Computed values

Task: estimate the r²SCAN+SOC result for neutral F at an interstitial site (F_{i}) in MgPbSe2 [No. 2] (32-atom simulation cell, with respect to the elemental phases) (remark: doubtful: it includes the strain energy of another functional's geometry).
Answer: formation energy -2.99 eV